Calculated properties

* Sc2HfTiP4 (P2/m): DFT (r2SCAN) per-atom electron population of the occupied Sc(3d) states 1.9, normalized first moment of the occupied Sc 3d projected density of states about EF -3.26 eV, per-atom electron population of the occupied Hf(5d) states 3.0, per-atom electron population of the occupied Ti(3d) states 2.8, normalized first moment of the occupied Ti 3d projected density of states about EF -2.82 eV, per-atom electron population of the occupied P(3p) states 4.0
* Mg3Au4Zn2 (C2/m, No. 12): DFT (r2SCAN) per-atom electron population of the occupied Au(5d) states 9.8, normalized first moment of the occupied Au 5d projected density of states about EF -5.16 eV, per-atom electron population of the occupied Zn(3d) states 10, normalized first moment of the occupied Zn 3d projected density of states about EF -7.81 eV
* Bi2GeO5 (Cmc21, No. 36): DFT (r2SCAN) per-atom electron population of the occupied Ge(4p) states 1.0, DOS-weighted average of E − E_VBM over occupied Ge 4p states -4.46 eV, per-atom electron population of the occupied O(2p) states 5.0, DOS-weighted average of E − E_VBM over occupied O 2p states -2.56 eV
* YSc2RhIn3Ge2 (Amm2, No. 38): DFT (r2SCAN) per-atom electron population of the occupied Ge(4p) states 3.2, normalized first moment of the occupied Ge 4p projected density of states about EF -3.28 eV
* C16H8Cl3Cu2N4S4Se4 (P-1, No. 2): r²SCAN+rVV10 per-atom electron population of the occupied Cl(3p) states 5.7, normalized first moment of the occupied Cl 3p projected density of states about EF -3.49 eV
* C11H15NO5 (P-1, No. 2): r²SCAN+rVV10 per-atom electron population of the occupied C(2p) states 2.6, DOS-weighted average of E − E_VBM over occupied C 2p states -5.96 eV, per-atom electron population of the occupied H(1s) states 0.6, DOS-weighted average of E − E_VBM over occupied H 1s states -5.86 eV, per-atom electron population of the occupied O(2p) states 4.3, DOS-weighted average of E − E_VBM over occupied O 2p states -5.04 eV
* LiBaInBr4 (P21/m, No. 11): r²SCAN+rVV10 per-atom electron population of the occupied Ba(5p) states 6.0, DOS-weighted average of E − E_VBM over occupied Ba 5p states -12.14 eV, per-atom electron population of the occupied In(5s) states 1.9, DOS-weighted average of E − E_VBM over occupied In 5s states -2.13 eV, per-atom electron population of the occupied In(5p) states 0.8, per-atom electron population of the occupied Br(4p) states 5.7
* BiMg2RhO6 (R3, No. 146): DFT (r2SCAN) per-atom electron population of the occupied Bi(6s) states 1.2, DOS-weighted average of E − E_VBM over occupied Bi 6s states -9.59 eV, per-atom electron population of the occupied Bi(6p) states 1.2, DOS-weighted average of E − E_VBM over occupied Bi 6p states -5.27 eV, per-atom electron population of the occupied Rh(4d) states 7.1, DOS-weighted average of E − E_VBM over occupied Rh 4d states -2.47 eV
* Na4Ac3PuS8 (R-3m, No. 166): r²SCAN+rVV10 per-atom electron population of the occupied S(3p) states 4.8, DOS-weighted average of E − E_VBM over occupied S 3p states -2.43 eV
* Y2NbPt3Si4 (P-4m2, No. 115): DFT (r2SCAN) per-atom electron population of the occupied Y(4d) states 2.1, normalized first moment of the occupied Y 4d projected density of states about EF -2.92 eV, per-atom electron population of the occupied Nb(4d) states 4.4, normalized first moment of the occupied Nb 4d projected density of states about EF -2.36 eV, per-atom electron population of the occupied Pt(5d) states 8.9, normalized first moment of the occupied Pt 5d projected density of states about EF -4.61 eV
* Sc2Mg8Ag (P4/mmm, No. 123): DFT (r2SCAN) per-atom electron population of the occupied Sc(3d) states 2.3, normalized first moment of the occupied Sc 3d projected density of states about EF -0.93 eV, per-atom electron population of the occupied Ag(4d) states 9.9, normalized first moment of the occupied Ag 4d projected density of states about EF -5.39 eV
* K2TaI2Br4 (P-1, No. 2): r²SCAN+rVV10 per-atom electron population of the occupied K(3p) states 6.0, DOS-weighted average of E − E_VBM over occupied K 3p states -14.40 eV, per-atom electron population of the occupied Ta(5d) states 3.5, per-atom electron population of the occupied I(5p) states 5.4, DOS-weighted average of E − E_VBM over occupied I 5p states -2.86 eV, per-atom electron population of the occupied Br(4p) states 5.4
* C20H22CdN8O6 (P-1, No. 2): r²SCAN+rVV10 per-atom electron population of the occupied N(2p) states 3.0, DOS-weighted average of E − E_VBM over occupied N 2p states -4.65 eV, per-atom electron population of the occupied H(1s) states 0.7, DOS-weighted average of E − E_VBM over occupied H 1s states -5.59 eV
* La2TiAu3Ge4 (P-4m2, No. 115): DFT (r2SCAN) per-atom electron population of the occupied Au(5d) states 9.5, normalized first moment of the occupied Au 5d projected density of states about EF -5.58 eV, per-atom electron population of the occupied Ge(4s) states 1.5, normalized first moment of the occupied Ge 4s projected density of states about EF -8.81 eV, per-atom electron population of the occupied Ge(4p) states 3.0, normalized first moment of the occupied Ge 4p projected density of states about EF -3.37 eV
* Y2ZrZn (P4/mmm, No. 123): DFT (r2SCAN) per-atom electron population of the occupied Y(4d) states 2.3, normalized first moment of the occupied Y 4d projected density of states about EF -1.37 eV, per-atom electron population of the occupied Zr(4d) states 3.1, normalized first moment of the occupied Zr 4d projected density of states about EF -0.93 eV, per-atom electron population of the occupied Zn(3d) states 9.9, normalized first moment of the occupied Zn 3d projected density of states about EF -7.25 eV
* Ir4InB4 (P42/n, No. 86): DFT (r2SCAN) per-atom electron population of the occupied Ir(5d) states 7.8, normalized first moment of the occupied Ir 5d projected density of states about EF -4.02 eV, per-atom electron population of the occupied In(5s) states 1.0, normalized first moment of the occupied In 5s projected density of states about EF -6.48 eV, per-atom electron population of the occupied In(5p) states 1.6, normalized first moment of the occupied In 5p projected density of states about EF -4.74 eV
* ZnVMoO4 (C2/c, No. 15): r²SCAN+U per-atom electron population of the occupied Zn(3d) states 9.9, DOS-weighted average of E − E_VBM over occupied Zn 3d states -6.15 eV, per-atom electron population of the occupied V(3d) states 3.1, DOS-weighted average of E − E_VBM over occupied V 3d states -2.51 eV, per-atom electron population of the occupied Mo(4d) states 4.1, DOS-weighted average of E − E_VBM over occupied Mo 4d states -3.45 eV
* TaV2W3Mo6 (Cmmm, No. 65): DFT (r2SCAN) per-atom electron population of the occupied Mo(4d) states 5.2, normalized first moment of the occupied Mo 4d projected density of states about EF -2.65 eV
* W2MoAl (Ama2, No. 40): DFT (r2SCAN) per-atom electron population of the occupied W(5d) states 5.0, normalized first moment of the occupied W 5d projected density of states about EF -2.92 eV, per-atom electron population of the occupied Mo(4d) states 5.3, normalized first moment of the occupied Mo 4d projected density of states about EF -2.85 eV, per-atom electron population of the occupied Al(3p) states 2.3, normalized first moment of the occupied Al 3p projected density of states about EF -3.65 eV
* FrHgI3 (C2/m, No. 12): r²SCAN+rVV10 per-atom electron population of the occupied Hg(5d) states 10, DOS-weighted average of E − E_VBM over occupied Hg 5d states -6.17 eV, per-atom electron population of the occupied I(5p) states 5.5, DOS-weighted average of E − E_VBM over occupied I 5p states -1.29 eV
* BaAu2Ga5 (C2/m): DFT (r2SCAN) per-atom electron population of the occupied Ba(5p) states 5.9, normalized first moment of the occupied Ba 5p projected density of states about EF -13.74 eV, per-atom electron population of the occupied Au(5d) states 9.5, normalized first moment of the occupied Au 5d projected density of states about EF -5.44 eV, per-atom electron population of the occupied Ga(4s) states 1.3, normalized first moment of the occupied Ga 4s projected density of states about EF -6.13 eV
* Tl2Pb2USe6 (C2/m, No. 12): r²SCAN+rVV10 per-atom electron population of the occupied Tl(6s) states 1.9, DOS-weighted average of E − E_VBM over occupied Tl 6s states -3.98 eV, per-atom electron population of the occupied Tl(6p) states 1.0, per-atom electron population of the occupied Pb(6s) states 1.9, DOS-weighted average of E − E_VBM over occupied Pb 6s states -6.62 eV, per-atom electron population of the occupied Pb(6p) states 1.6
* Na2TiTe3O12 (C2/m, No. 12): DFT (r2SCAN) per-atom electron population of the occupied Ti(3d) states 1.9, DOS-weighted average of E − E_VBM over occupied Ti 3d states -3.24 eV, per-atom electron population of the occupied Te(5s) states 0.7, DOS-weighted average of E − E_VBM over occupied Te 5s states -9.88 eV, per-atom electron population of the occupied Te(5p) states 1.2, DOS-weighted average of E − E_VBM over occupied Te 5p states -5.77 eV
* C8H18Cl3FeN2O6 (C2): r²SCAN+U+rVV10 per-atom electron population of the occupied C(2p) states 2.6, DOS-weighted average of E − E_VBM over occupied C 2p states -5.26 eV, per-atom electron population of the occupied O(2p) states 4.8, DOS-weighted average of E − E_VBM over occupied O 2p states -3.77 eV, per-atom electron population of the occupied Cl(3p) states 5.6, DOS-weighted average of E − E_VBM over occupied Cl 3p states -0.94 eV